First-principles data

At the HSE06 level, tetragonal Y$_5$Ru$_4$Ga intermetallic (P4/mmm, #123) shows a density of states within about 0.4 eV of the Fermi energy of 0.469 states/eV per atom.